Simulation summary

Calculations on a neutral Sn-on-Te antisite (site 4 of 4) in CdSnTe2 in P2/m (24-atom cell, from the pure elements) with DFT-PBE yield a formation energy of 1.1 eV. Calculations on a neutral Pd vacancy in PdSeTe in P3m1 (27-atom supercell, referenced to the pure elements) with PET-OMat-S (machine-learned potential) yield a formation energy of 1.5 eV. Calculations on a neutral As vacancy in Al$_{3}$AsInN$_{3}$ in P3m1 ((0001) biaxial strain ε = +3% (indexed on the ordered crystal's axes), 32 atoms per cell, elemental reference states) with DFT-PBEsol yield a formation energy of 1.0 eV. Calculations on a neutral C vacancy (site 1 of 2) in 4H-silicon carbide (supercell size: 32 atoms, chemical potential limit: C-rich) with PBE+D3(BJ) yield a formation energy of 4.3 eV. With PW91, we obtain for a neutral W-on-Se antisite defect in MoSeTe$_{3}$W in P3m1 (24-atom supercell, referenced to the pure elements) (remark: doubtful: it includes the strain energy of another functional's geometry) a formation energy of 5.2 eV. Calculations on a neutral Ga-on-In antisite defect in GaInO$_{3}$ in R3c (40-atom supercell, referenced to the pure elements) with DFT-PBEsol yield a formation energy of -0.5 eV. Calculations on a neutral Te-on-Se antisite defect (site 2 of 3) in Sb$_{4}$Se$_{3}$Te$_{3}$ in P1 (30-atom supercell, referenced to the pure elements) with r2SCAN+D3(BJ) yield a formation energy of 0.2 eV. With optB88-vdW, we obtain for a neutral As-on-In antisite defect (site 1 of 2) in AlAs$_{6}$Ga$_{3}$In$_{2}$ in Pm (24-atom supercell, referenced to the pure elements) (remark: doubtful: it includes the strain energy of another functional's geometry) a formation energy of 1.4 eV.